Task: estimate the r2SCAN+rVV10 result for the etch step (*Ge)2(*GeH)Ge• + CF4(g) → (*Ge)2(*GeH)GeF + CF3(g) (the dangling bond taking F from CF4) on Ge(100)-(2×1), with one H on each dimer atom (1.28 nm² cell).
Answer: difference in outward supercell dipole between the transition state and the starting surface (TS minus surface) 0.03 e Å, TS Hirshfeld charge (reacting Ge atom) 0.11 e, TS Hirshfeld charge (reacting C atom) 0.32 e, TS Hirshfeld charge (reacting F atom) -0.20 e and Δμ per cell along the outward normal (final minus initial surface, any gaseous product removed) -0.20 e Å

Q: What does r2SCAN+rVV10 give for the reaction O-H* + SiH4 → O-SiH3* + H2 (first ligand exchange) on hydroxylated monoclinic HfO2(-111), with 2.3 terminal OH and 2.3 bridging OH per nm² (1.31 nm² cell)?
A: The Δμ_z per cell (z outward, surface after the step minus surface before, any gaseous product removed) is -0.08 e Å.

Q: What does r2SCAN+rVV10 give for the etch step (*Ge)(*Si)(*SiF)GeF + HF(g) → (*Si)(*SiF)GeF2 + *GeH (HF breaking the Ge-Ge back bond) on fluorine-passivated Si₀.₅Ge₀.₅(100)-2×1 surface with a single F bonded to every dimer atom (at the reacting Ge, whose initial neighbours F, Si, Si and Ge sit at 1.75, 2.40, 2.47 and 2.43 Å, with cleavage of the 2.43 Å bond, lateral cell area 1.22 nm²) (remark: one random arrangement of the alloy)?
A: The difference in outward supercell dipole between the transition state and the starting surface (TS minus surface) is 0.03 e Å, the TS Hirshfeld charge (reacting F atom) is -0.11 e, the TS Hirshfeld charge (reacting H atom) is 0.06 e and the change in outward dipole moment per cell from the initial surface to the adsorbed products is -0.07 e Å.

Q: What does r2SCAN+rVV10 give for the etch step *AsH2 + *AsH → *As + AsH3(g) (AsH3 forming from AsH2 and a neighbouring AsH; once the site has reacted with 3 HF) on pristine GaAs(110) (supercell cross-section 1.35 nm²) (remark: the reference surface relaxed to a lower form; the saddle covers only a later part of the step)?
A: The difference in outward supercell dipole between the transition state and the starting surface (TS minus surface) is -0.28 e Å.

Q: What does r2SCAN+rVV10 give for the etch step *OH + *OH → *O + H2O(g) (H2O forming from OH and a neighbouring OH; once the site has reacted with 2 HBr) on bare (110)-oriented rutile SnO₂ surface (supercell cross-section 1.29 nm²) (remark: sensitive to the slab's thickness)?
A: The difference in outward supercell dipole between the transition state and the starting surface (TS minus surface) is -0.16 e Å, the highest occupied energy level of the slab relative to vacuum after the reaction step and removal of any gaseous product is -7.32 eV, the vacuum-referenced energy of the slab's lowest unoccupied state after reaction and desorption of any volatile product is -6.45 eV and the Δμ per cell along the outward normal (final minus initial surface, any gaseous product removed) is -0.08 e Å.

Task: estimate the r2SCAN+rVV10 result for the etch step SF4(g) → F (on 2 Zn) + SF3 (on 1 O) (SF4 breaking its S-F bond) on wurtzite-phase ZnO (101̄0) surface without adsorbates (supercell cross-section 1.34 nm²) (remark: the saddle covers only a later part of the step).
Answer: difference in outward supercell dipole between the transition state and the starting surface (TS minus surface) -0.43 e Å

Task: estimate the r2SCAN+rVV10 result for the reaction Si-O-H* + Zr(NMe2)4 → Si-O-Zr(NMe2)3* + HNMe2 (next cycle's ligand exchange; following O-H* + SiCl4 → O-SiCl3* + HCl and then O-SiCl3* + H2O → O-SiCl2(OH)* + HCl and then O-SiCl2(OH)* + H2O → O-SiCl(OH)2* + HCl and then O-SiCl(OH)2* + H2O → O-Si(OH)3* + HCl; the grafted Si is bonded to one O of the surface) on α-cristobalite SiO₂(101) with a single-silanol density of 4.9 nm⁻² (slab area 1.63 nm² per cell).
Answer: Δμ_z per cell (z outward, surface after the step minus surface before, any gaseous product removed) 0.08 e Å